When Sr$_{3}$Si$_{2}$C$_{12}$ (P$\bar{6}$m2) is calculated with DFT-r2SCAN, the formation enthalpy is -0.15 eV atom⁻¹. When Y$_{3}$O$_{3}$(OH)Se (C2) is calculated with optB86b-vdW, the mean atomic volume is 14.7 Å^3/atom.